[r2SCAN+rVV10] Eu2SeI2 (space group R-3m, no. 166): formation energy from the elements = -2.0 eV atom⁻¹